DFT results

Crystal; Symmetry; System; Functional; Remark; Reciprocal of the direction-averaged inverse hole effective mass [m₀]
SnSr2Ba2S5; P1, #1; P1 order with 56% unlike pairs; r²SCAN; doubtful; 0.658